Calculated properties

r²SCAN+U gives KU2(PO4)3 [R-3c, rhombohedral] an avg. Bader charge (K) of 0.91 e, an avg. Bader charge (U) of 2.80 e, an avg. Bader charge (P) of 3.90 e and an avg. Bader charge (O) of -1.52 e.
r²SCAN+rVV10 gives Cs2ZrAs2 [Ibam, orthorhombic] an avg. Bader charge (Cs) of 0.74 e, an avg. Bader charge (Zr) of 1.70 e and an avg. Bader charge (As) of -1.59 e.
r²SCAN+rVV10 predicts that Na4Ca2SnAs4 [Cc, monoclinic] has an avg. Bader charge (Na) of 0.82 e, an avg. Bader charge (Ca) of 1.42 e, an avg. Bader charge (Sn) of 0.59 e and an avg. Bader charge (As) of -1.67 e.
r2SCAN predicts that Hf4TiN4 [I4/m, tetragonal] has an avg. Bader charge (Hf) of 1.74 e, an avg. Bader charge (Ti) of 1.06 e and an avg. Bader charge (N) of -2.00 e.
r2SCAN gives Mn3CuAl4 [P4/mmm] an avg. Bader charge (Mn) of -0.52 e, an avg. Bader charge (Cu) of -1.36 e and an avg. Bader charge (Al) of 0.73 e.
r2SCAN gives CuMnIO6 [P42nm, tetragonal] an avg. Bader charge (Cu) of 1.29 e, an avg. Bader charge (Mn) of 1.89 e, an avg. Bader charge (I) of 3.44 e and an avg. Bader charge (O) of -1.10 e.
r2SCAN gives CsIn(SO4)2 [P-3] an avg. Bader charge (Cs) of 0.93 e, an avg. Bader charge (In) of 2.17 e, an avg. Bader charge (S) of 4.10 e and an avg. Bader charge (O) of -1.41 e.
r²SCAN+rVV10 predicts that CsTlCaCl6 [P312, trigonal] has an avg. Bader charge (Cs) of 0.90 e, an avg. Bader charge (Tl) of 1.41 e, an avg. Bader charge (Ca) of 1.60 e and an avg. Bader charge (Cl) of -0.65 e.